Simulation summary

DD-RSH-CAM + a hydrogenic model with r²SCAN's band mass run on 2H-moly disulfide in P6₃/mmc, hexagonal, sodium at an interstitial site (remark: a lower state may be missing; this method missed its lab check) finished: transition level ε(+1/0) measured from the VBM = 1.38 eV, donor ionization energy (+1/0) = 0.09 eV
DD-r²SCAN run on monoclinic hafnium(IV) oxide in P2₁/c, monoclinic, indium–vacancy complex (In(Hf)–V(O)), O site with 3 Hf ligands, mean bond length 2.08 Å, net spin moment 0 μB when the charge is -1 and 1 μB when it is -2 finished: transition level ε(-1/-2) measured from the VBM = 5.98 eV, transition level ε(-1/-2) measured down from the CBM = 0.60 eV
r²SCAN with HSE06 band edges run on alpha-quartz SiO2 in P3221, Bi on Si's site (remark: spin-orbit coupling matters here, and is left out; a charge may not be stable; an unsure finite-size correction; may be too deep; the host's gap may be too narrow; this method missed its lab check) finished: transition level ε(-1/-3) measured from the VBM = 7.66 eV, transition level ε(-1/-3) measured down from the CBM = 0.13 eV
HSE06 run on 3C-carborundum, boron substituting for silicon, ground-state configuration in each charge state (remark: not checked against measurements) finished: acceptor ionization energy (0/-1) = 0.38 eV, ∂(ε(0/-1) − E_VBM)/∂P = -13 meV/GPa, pressure coefficient of the (0/-1) transition level relative to the conduction band, as depth below the CBM = 10 meV/GPa; vs measured: SiC (3C, F-43m): defect level above the valence band = 0.735 eV (for B, 300 K, acceptor)
G0W0 from r²SCAN + r²SCAN relaxation energies run on α-trisilicon tetranitride in P31c, trigonal, hydrogen substituting for nitrogen, Wyckoff 2a site, 3-fold coordinated by Si, mean neighbour distance 1.73 Å (remark: a charge may not be stable; an unsure finite-size correction; the carriers may be the host's own; the host's gap may be too narrow; not converged with the cell's size; not checked against measurements) finished: transition level ε(-2/-4) measured from the VBM = 6.29 eV
HSE06 run on gallium mononitride, silicon–hydrogen complex (Si(Ga)–Hᵢ), ground-state configuration in each charge state (remark: the pair may not be bound; not checked against measurements) finished: transition level ε(+2/0) measured from the VBM = 2.33 eV, ∂(ε(+2/0) − E_VBM)/∂P = -17 meV/GPa, pressure coefficient of the (+2/0) transition level relative to the conduction band, as depth below the CBM = 55 meV/GPa
HISS run on diamond cubic Si in Fd-3m, S on Si's site, net spin 0 μB at charge +2 and 1 μB at charge +1 (remark: this method missed its lab check) finished: transition level ε(+2/+1) measured from the VBM = 0.80 eV, transition level ε(+2/+1) measured down from the CBM = 0.62 eV; vs measured: Si (Fd-3m): defect level below the conduction band = 0.3 eV (for S, double donor, first donor level, substitutional site), defect level below the conduction band = 0.32 eV (for S, double donor, neutral charge state, isolated substitutional)
G0W0 from r²SCAN + r²SCAN relaxation energies run on baddeleyite (zirconium(IV) oxide), gold at an interstitial site (remark: a lower state may be missing; spin-orbit coupling matters here, and is left out; less sure for a partly filled d or f shell; the carriers may be the host's own; an unsure finite-size correction; the host's gap may be too narrow; not converged with the cell's size; not checked against measurements) finished: transition level ε(+3/+1) measured from the VBM = 2.02 eV
HSE06 run on substitutional In on the S site in freestanding 2H-WS₂ monolayer (remark: such values missed their lab check) finished: transition level ε(+1/0) measured from the VBM = 0.85 eV, donor ionization energy (+1/0) = 1.51 eV, vacuum-referenced (+1/0) charge transition level = -5.26 eV, acceptor ionization energy (0/-1) = 1.93 eV, transition level ε(0/-1) measured down from the CBM = 0.43 eV, vacuum-referenced (0/-1) charge transition level = -4.18 eV
r2SCAN run on additional copper atom in the amorphous TeO₂ matrix, average of the lowest-energy sites of the cells (remark: not checked against measurements; a learned potential made the glass) finished: transition level ε(+2/+1) measured from the VBM = 1.26 eV, transition level ε(+1/-1) measured from the VBM = 1.84 eV
DD-r²SCAN run on indium gallium zinc oxide in P2/m, monoclinic, silicon–vacancy complex (Si(Ga)–V(O)), cation-ordered phase, lowest-total-energy configuration at each defect charge (remark: the pair may not be bound; its two charges lie on unlike sites or axes; not checked against measurements) finished: transition level ε(+3/+1) measured from the VBM = 2.77 eV, ∂(ε(+3/+1) − E_VBM)/∂P = -48 meV/GPa, pressure coefficient of the (+3/+1) transition level relative to the conduction band, as depth below the CBM = 71 meV/GPa
dielectric-dependent range-separated hybrid r²SCAN run on freestanding 1T-SnS₂ monolayer with one N adatom (remark: the defect holds the carrier little better than the perfect sheet does; the same atoms are lower as another defect; such values missed their lab check) finished: transition level ε(+2/+1) measured from the VBM = 0.69 eV, transition level ε(+2/+1) measured down from the CBM = 2.90 eV, vacuum-referenced (+2/+1) charge transition level = -7.34 eV
r²SCAN with HSE06 band edges run on rutile titanium(IV) oxide in P4₂/mnm, tetragonal, copper at an interstitial site (remark: a lower state may be missing; less sure for a partly filled d or f shell; the host's gap is unsure) finished: transition level ε(+3/+2) measured from the VBM = 1.10 eV, transition level ε(+3/+2) measured down from the CBM = 2.28 eV, transition level ε(+2/+1) measured from the VBM = 2.20 eV, transition level ε(+2/+1) measured down from the CBM = 1.18 eV